Calculated properties

HSE06 on r2SCAN geometries predicts that an O atom (neighbours Zn at 1.90 Å (which has 4 O), Zn at 2.02 Å (3 O), In at 2.10 Å (6 O), In at 2.37 Å (4 O); 3.08 Å from the defect) at an O vacancy holding one H (charge -1; as H on metal; the missing O was bonded to 4 Zn; nearest metals Zn at 1.9 Å, Zn at 1.9 Å, Zn at 2.0 Å, Zn at 2.5 Å and In at 3.0 Å) in amorphous In-Zn oxide (In:Zn = 1:5) (remark: such values missed their lab check; a learned potential made the glass; it may ionize in a larger cell; metals trap two of the electrons, and in HSE06 such forms are almost never as stable as charge +1) has an oxygen-17 quadrupolar coupling C_Q of 2.96 MHz and a η (EFG) of 0.75. DFT-r2SCAN predicts that F on O's site next to Ga on Ge's site in rutile GeO2 in P42/mnm (charge 0, atom: O with 2 Ge at 1.86 Å and 1 Ga at 1.93 Å, 1.9 Å from the defect) has a net Bader charge on O in the ground state of -1.30 e and a shift in the QTAIM atomic charge of O from its value in the defect-free crystal of -0.01 e. r2SCAN + transition-state theory with a kT/h prefactor gives a regular O atom near the interface of SiO2 on Si0.5Ge0.5(001) strained to Si (0.1 Å into the Si0.5Ge0.5 from interface 2, total charge +1, reaction: H in a bond of the channel → H on the interface's O) (remark: one path at one site in one model; more than one step, with one saddle converged; not checked against measurements) a log10(k_forward [s⁻¹]), ZPE included, at 125 °C of -6.1, a log10(k_forward [s⁻¹]), ZPE included, at 400 °C of 1.9, a log10 of the reverse-reaction rate per second with zero-point vibrational energy correction, 125 °C of -3.4 and a log10 of the reverse-reaction rate per second with zero-point vibrational energy correction, 400 °C of 3.5. rev-vdW-DF2//r2SCAN+rVV10 predicts that the etch step (*O)3SiCl + HF(g) + H2O(g) → (*O)2SiClF + *OH + H2O(g) (HF breaking the Si-O back bond, with H2O as the proton's relay) on α-cristobalite SiO2(101) with 4.9 Cl per nm² (1.63 nm² cell) (remark: r2SCAN+rVV10 missed its lab check on barriers; the product is barely a minimum) has an energy barrier for the back reaction from the adsorbed product complex of -0.02 eV. HSE06 ΔSCF on r2SCAN+rVV10 geometries gives a Cl atom (bonded to Nb; Cl-Nb 2.31 Å) of intact adsorbed NbCl5 on a-HfO2 functionalized with OH at 6.7 groups/nm² (coverage 0.84 per nm²) (remark: not checked against measurements; one small patch, and a learned potential made the glass; a bond of the surface opens) a ΔBE Cl 2p3/2 vs. gaseous NbCl5 reference averaged over 5 Cl atoms bonded to Nb of -2.19 eV. LAK on r2SCAN geometries gives a Ga atom (neighbours O at 1.83, 1.85, 1.87 and 1.92 Å; nearest metal Ga at 3.13 Å; 2.21 Å from the defect) at interstitial H (charge +1; as a hydroxyl; nearest metals Ga at 2.2 Å, Ga at 2.4 Å, Zn at 2.5 Å, Zn at 2.7 Å and Zn at 2.9 Å) in amorphous Ga-Zn oxide (Ga:Zn = 1:2) (remark: such values missed their lab check; a learned potential made the glass) a ⁷¹Ga quadrupole coupling C_Q (eQV_zz/h) of 17.4 MHz and a η (EFG) of 0.58. DFT-r2SCAN gives Lu-substituted polar orthorhombic Hf0.5Zr0.5O2 with Lu on 6.25% of cation sites and 1.56% of the O sites vacant to compensate it (clamped to the polar phase's (001) plane at 0% biaxial strain, in its own lowest orientation, one quasi-random Hf15Zr15Lu2O63 cell) (remark: not checked against measurements) an energy difference from the polar Pca2_1 film, E − E_film(Pca2_1) of 0.0 meV per formula unit. PBEsol on r2SCAN geometries predicts that the recoil ejection of Br from the surface of initially bare Si(100), with buckled dimers (p(2×2)), then modified (added Br: 3.4 per nm²) (kick along the outward normal to the Br atom, which has 1 Br-Si bond to the surface and is outermost, 1.18 nm² cell at 0 K) (remark: the same calculation in r2SCAN missed its lab check on differences between elements' cohesive energies) has an unrelaxed removal energy of neutral Br (all atoms fixed) of 3.80 eV. PBEsol ΔSCF on r2SCAN geometries gives Si on La's site next to interstitial H in hexagonal La2O3 in P-3m1 (charge 0, atom: O with 1 Si at 1.65 Å and 3 La at 2.67 to 2.75 Å, 1.6 Å from the defect) (remark: such values missed their lab check) an O 1s XPS chemical shift vs. the equivalent site in the defect-free crystal of 1.05 eV and an O 1s core-level shift with respect to the site-averaged pristine bulk value of 1.17 eV. DFT-HSE06 predicts that the antimony–vacancy pair (E center) in diamond-cubic Ge (at the measured lattice, charge 0, spin 1/2, about Cs symmetry, nucleus: Ge with 3 Ge at 2.45 Å and 1 Sb at 2.66 Å, 6.06 Å from the atom with the most spin) (remark: the isotropic part lacks core polarization) has an isotropic ⁷³Ge hyperfine constant of -13.8 MHz and an anisotropic ⁷³Ge hyperfine coupling constant b (A∥ = a + 2b) of -1.65 MHz. DFT-r2SCAN predicts that NbSi2 in P6222 (C40 structure, in tension along [0001], other stresses relaxed) has a transverse strain along [2-1-10] at 15% tensile strain of -2.2 %. DD-RSH-CAM predicts that a phosphorus interstitial in ordered Mg0.125Zn0.875Se in #216 (an ordered alloy) has a nearest-neighbour P–Zn distance, charge state +1 of 2.28 Å, a nearest-neighbour P–Se distance, charge state 0 of 2.18 Å and a nearest-neighbour P–Se distance, charge state -1 of 2.24 Å. r2SCAN on HSE06 geometries predicts that an iron-for-gallium substitution adjacent to an oxygen-for-nitrogen substitution in wurtzite GaN (charge +1, spin 5/2, about Cs symmetry, nucleus: Ga with 4 N at 1.94 to 1.96 Å, 3.17 Å from the atom with the most spin, mean of 2 alike) has a ⁶⁹Ga quadrupole coupling constant of 6.03 MHz and a net unpaired spin inside the atomic Voronoi polyhedron of 0.010 electrons. LC-ωPBE-D3(BJ)/SMD//B3LYP-D4 with no outer waters predicts that the aqueous conversion of [CrF3(H2O)2]⁻ (square pyramidal, quintet) to [CrF3(H2O)]⁻ (square planar, quintet) (balanced by liquid water) (remark: not checked against measurements) has a standard Gibbs free energy change at 25 °C of -8.8 kJ mol⁻¹. DFT-r2SCAN gives interstitial Sn in Si-rich a-SiN:H (13 at.% H) (charge 0, mean over cells) (remark: the glass is a bond-switching model) a total spin moment at the initial state (IS) of the hop of 0.0 μ_B, a nearest-neighbour distance of Sn in the initial state of migration of 2.13 Å and an elastic strain energy of the glass network at the start of migration of 3.62 eV. DFT-HSE06 predicts that interstitial H near the SiO2 interfaces with the +c and −c polar faces of 4H-SiC (interface model 3) (2.4 Å into the amorphous SiO2 from interface 2, the C face, (000-1), of 4H-SiC against SiO2, bonded to 1 O at charge +1, bonded to 1 O at charge -1) (remark: one site in one model; includes a wider rearrangement of the stack; its rebonding leaves an atom further out short of a bond; involves a charge that breaks a bond of the interface's own; the H stays a proton, with its electrons on the stack's own atoms; its depth differs with its charge; this method missed its lab check) has a +1/0 trap level above the valence band edge of 4H-SiC of 1.05 eV, an E_CBM − ε(+1/0) in 4H-SiC of 2.09 eV, an ε(+1/0) − E_VBM, a-SiO2 of 3.62 eV and a depth of the (+1/0) defect level below the conduction band edge of amorphous SiO2 of 3.85 eV. rev-vdW-DF2 gives CH3CH2CHC(a) → CH3CHCHC(a) + H(a) on RuAl(110)-Al/Ru (remark: not checked against measurements) a ΔE of reaction with adsorbates at infinite separation of -0.26 eV. r2SCAN on HSE06 geometries gives an iron-for-silicon substitution in zinc-blende Si0.5Ge0.5 (an ordered alloy, charge 0, spin 2, about C3v symmetry, nucleus: Ge with 3 Si at 2.39 to 2.40 Å and 1 Fe at 2.47 Å, 2.47 Å from the atom with the most spin) (remark: a mean over unlike nuclei or directions; the isotropic part lacks core polarization) an isotropic ⁷³Ge hyperfine constant of -0.30 MHz and an anisotropic ⁷³Ge hyperfine coupling constant b (A∥ = a + 2b) of 0.84 MHz. binary-encounter-Bethe (BEB) theory on G0W0 levels//ωB97X-D3(BJ) predicts that gaseous HfH(NMe2) (name: (dimethylamido)hydridohafnium) (remark: not checked against measurements; the spin-orbit correction may lower a closed shell slightly too much) has a peak electron-impact total ionization cross section (TICS) of 15.4 Å² and an electron ionization (EI) cross-section peak energy of 62 eV. HSE06 on r2SCAN geometries predicts that an O atom (bonded to 2 In, 1 Ga and 1 Zn at 1.82 to 2.33 Å) in amorphous In-Ga-Zn-O (In:Ga:Zn = 3:2:1) (defect-free, quenched sample 6) (remark: such values missed their lab check; a learned potential made the glass; the sign means little, as η is near 1) has an oxygen-17 quadrupolar coupling C_Q of 2.46 MHz. harmonic transition-state theory on optB88-vdW//rev-vdW-DF2 predicts that Cl loss from Al(CH3)2Cl* to give Al(CH3)2* and Cl* on the Al-terminated (110) facet of Al3Ta already carrying 5.7 I adatoms per nm² (1.4 nm² cell) (remark: the same calculation in rev-vdW-DF2 missed its lab check on clean surfaces' barriers; the layer rearranges into a higher form than its reference, and a lower one may exist; any barrier to entering the layer is left out; may be too fast, as any rise to the separated fragments isn't counted) has a log10(sr) at 300 °C, with sr the reactive sticking coefficient without blocking by the layer of -1.4. PBEsol ΔSCF on r2SCAN+rVV10 geometries gives an O atom (in C5H7O2; bonded to C; accepting 2 H bonds from O) of reacted acetylacetone (enol) (split into C5H7O2 (on Zr) and H (on O)) on hydroxylated monoclinic ZrO2(001), with 7.5 bridging OH per nm² (coverage 0.93 per nm²) (remark: its lab check passed, but had no case like this; other products may be lower) a BE(O 1s) relative to E_vac of the surface prior to adsorption (single-line experimental calibration) of 536.14 eV and an O 1s binding energy shift relative to the substrate peak of 1.01 eV. r2SCAN+rVV10 predicts that the etch step (*N)2(*NH)SiH + HF(g) → (*N)(*NH)SiHF + *NH (HF breaking the Si-N back bond (to *N)) on β-Si3N4(0001) with surface Si-H and NH densities of 6.0 and 6.0 nm⁻² (1.50 nm² cell) has a zero-point energy correction to the barrier relative to the adsorbed reactant of 0.05 eV, a ZPE correction to the transition-state energy relative to the separated reactants of 0.12 eV, a ΔE_ZPE of adsorption into the pre-reaction state of 0.08 eV and a zero-point energy difference, product minus isolated reactants of 0.12 eV. r2SCAN+rVV10 gives the band of the bend of OH bonded to Ga and In (mixed with the Si-O stretch of O bonded to Ga and Si; the higher in wavenumber of 2 such; one mode per cell) at the reacting site after the step O-SiH2(NHtBu)* + H2O → O-SiH2(OH)* + tBuNH2 (earlier: SiH2(NHtBu)2 binds at O-H and loses NHtBu as tBuNH2) on InGaZnO4 (amorphous, surface OH: 6.9 nm⁻²) (1.2 nm² cell) (remark: one small patch, and a learned potential made the glass; the product may have lower forms) an assigned motion's contribution to the vibrational band of 51 %. DFT-r2SCAN gives fluorine interstitial migration in rhombohedral perovskite LaAlO3 (path: the lowest for long-range travel within one plane, charge +1) (remark: depends on the cell's size; not checked against measurements) an activation energy for migration of 1.97 eV. HSE06 ΔSCF on r2SCAN geometries predicts that a tellurium-for-phosphorus substitution in zinc-blende GaP (charge +1, atom: Ga with 3 P at 2.33 Å and 1 Te at 2.64 Å, 2.6 Å from the defect) (remark: such values missed their lab check, which had only other elements; one k-point can split like atoms by about 0.3 eV) has a Ga 2p core-electron binding energy shift (ΔCEBE) relative to the pristine lattice of 0.54 eV. RPBE-D3//r2SCAN+rVV10 predicts that EtOH adsorbed on 4H-SiC(000-1), with one H on each top C atom (coverage 1.02 per nm², intact) (remark: not checked against measurements) has an adsorption energy, defined as E(adsorbate/surface) − E(surface) − E(free adsorbate) of -0.33 eV. HSE06-D3(BJ)//r2SCAN+rVV10 predicts that the reaction Ni(PEt3)2* + 2 Cl* → NiCl2(PEt3)2(g) at the added Ni atom (originally bonded to 4 Cl) on NiCl2(10-14) with a single extra NiCl2 formula unit (1.44 nm² cell) (remark: not checked against measurements; another spin state is close in energy) has an etch product desorption energy of 1.97 eV. DFT-r2SCAN gives interstitial H in a stack of amorphous HfO2 between Ru(0001) electrodes (4.2 Å from the electrode's outer plane at interface 1, in the amorphous HfO2, 10.5×10¹³ per cm²) (remark: one site in one model; only one void was searched; not checked against measurements) an E_form (EF = electrode Fermi level, μ referenced to molecular H2) of -0.05 eV. RPBE//rev-vdW-DF2 gives the decomposition of surface-bound SiH3Cl to surface-bound SiH3 and Cl on Si-terminated PtSi(011) (b < a < c) bearing an Pt precoverage of 17.7 per nm² (1.58 nm² cell) (remark: a bond is so stretched that an adsorbate may be little more than its pieces; the path may rise further; only an estimate, as no saddle converged; further bonds break past the saddle) a reverse reaction barrier with respect to separately adsorbed products of 1.18 eV. r2SCAN+rVV10 gives the reaction NH3(g) + CH3* → NH2* + CH4(g) (exchange with a surface group; the molecule's H atom bonds to the surface group's C atom, and the rest of the molecule stays on the surface) at a surface Ga atom on In0.25Ga0.75N (10-10) surface, otherwise clean (a neighbouring N bears H, 1.39 nm² cell) (remark: one random arrangement of the alloy; the saddle covers only a later part of the step) a transition-state Bader charge of the reacting Ga atom of 1.69 e, a transition-state Bader charge of the reacting C atom of -0.44 e, a transition-state Bader charge of the reacting N atom of -1.25 e and a transition-state Bader charge of the reacting H atom of 0.38 e. PBE0-D3(BJ)/SMD//B3LYP-D4 with no outer waters predicts that the aqueous conversion of [Cd(C6H5O2)(H2O)4]⁺ (distorted octahedral, singlet, ligand bound by 1 phenolic O and 1 phenolic OH, protonated at coordinated phenolic O) to [Cd(C6H5O2)(H2O)5]⁺ (octahedral, singlet, ligand bound by 1 phenolic O, protonated at phenolic O) (balanced by liquid water; ligand, in any protonation state: catecholate) (remark: not checked against measurements) has a standard Gibbs free energy change at 25 °C of 4.7 kJ mol⁻¹.